Computed values

crystal, system, functional, remark, nuclear quadrupole coupling constant C_Q of ⁶⁷Zn [MHz], quadrupole asymmetry parameter η
amorphous InGaZnO4 of low density (4.75 g/cm³), "Zn atom (bonded to 4 O at 1.90 to 2.07 Å), defect-free, quenched sample 5", DFT-r2SCAN, such values missed their lab check; a learned potential made the glass, -22.1, 0.75